gas-phase reaction RuH2(PF3)4 → Ru(PF3)4 + H2
functional: a collision-limit estimate on ωB97M(2)//PBE0-D3(BJ) with Lindemann falloff
remark: not checked against measurements
upper bound on the rate constant as log10(k/s⁻¹), 300 °C, 100 Pa N₂: 1.8